acetylacetone (enol) adsorbed on hydroxylated bixbyite Y2O3(111), with 3.1 bridging OH per nm², coverage 0.52 per nm², intact by r2SCAN+rVV10 (remark: at best metastable, as a reacted form is lower in r2SCAN+rVV10) => minimum C-Y distance between adsorbate C and surface Y 2.73 Å, minimum O-Y distance between adsorbate O and surface Y 2.39 Å, minimum C-O distance between adsorbate C and surface O 1.44 Å